First-principles data

TiNb15Co16Ge12Si4 [I-43m] / DFT (r2SCAN) / incompressibility: 196 GPa
BiSc4Ti3NbO16 [P-1] / DFT (r2SCAN) / incompressibility: 141 GPa